DFT results

1. ScAsO4 in I-4: SevenNet-l3i5 (machine-learned potential) atomic volume 24 A^3/atom